Computed values

Crystal  Space group  System  Method  Remark  ΔEf [eV]
La8Ge5As  I-4  neutral vacancy on the La sublattice (site 1 of 2), relative to the pure elements, supercell of 28 atoms  GGA-PBEsol  -  2.8
Hg3Cd4S6Se  R3m  neutral vacancy on the S sublattice (site 1 of 6), relative to the pure elements, supercell of 42 atoms  TM  doubtful: it includes the strain energy of another functional's geometry  2.7
SnPd2Te3Se3  Cm  neutral H interstitial defect, relative to the pure elements, supercell of 27 atoms  r²SCAN  doubtful: it includes the strain energy of another functional's geometry  0.6
Ba2Pd3AuSn4  P-4m2  neutral Au-on-Pd antisite (4-fold site), 30-atom cell, from the pure elements  vdW-DF2  doubtful: it includes the strain energy of another functional's geometry  0.4
BaHg2  Imma  neutral Ba vacancy, 24-atom cell, Ba-rich  r2SCAN+SOC  doubtful: it includes the strain energy of another functional's geometry  2.6
Ni6Pt2FeMn3  Pmm2  neutral Mn-on-Ni antisite (site 3 of 3), relative to the pure elements, supercell of 24 atoms  GGA-PBEsol  doubtful  -0.2
Sc3S4  I4/mmm  neutral vacancy on the Sc sublattice (site 2 of 2), Sc-rich case, periodic cell with 35 atoms  TM  doubtful: it includes the strain energy of another functional's geometry  3.3
SnGe3  R3m  neutral Sn vacancy (site 2 of 2), 32-atom cell, Ge-rich  r²SCAN  -  2.8
CoLiPO4  C2/c  neutral P-on-Li antisite, relative to the pure elements, supercell of 42 atoms  HSE  doubtful: it includes the strain energy of another functional's geometry  7.5
In6Ga2P3As5  P1  neutral Ga-on-P antisite (next to 2 Ga and 2 In), 32-atom cell, from the pure elements  GGA-PBEsol  -  1.8
AuNb2C  R-3m  neutral vacancy on the Nb sublattice, relative to the pure elements, supercell of 28 atoms  WC  doubtful: it includes the strain energy of another functional's geometry  4.1
Bi2Se3  R-3c  neutral Bi-on-Se antisite, 30-atom cell, Se-rich  SevenNet-l3i5 (machine-learned potential)  -  2.2
K3H2GeNO3  P-1  neutral vacancy on the H sublattice (site 2 of 2), relative to the pure elements, supercell of 40 atoms  BEEF-vdW  doubtful: it includes the strain energy of another functional's geometry  2.2
Y8CSe3S4  R-3m  neutral vacancy on the S sublattice (site 2 of 2), relative to the pure elements, supercell of 32 atoms  LDA  doubtful: it includes the strain energy of another functional's geometry  5.1
ZnFr2Te2  C2/c  neutral vacancy on the Te sublattice, relative to the pure elements, supercell of 30 atoms  r²SCAN  -  3.3
InN  I4/mmm  neutral vacancy on the In sublattice, -2.4% biaxial (001) strain, 32-atom supercell, In-rich conditions  PET-OMat-S (machine-learned potential)  -  3.0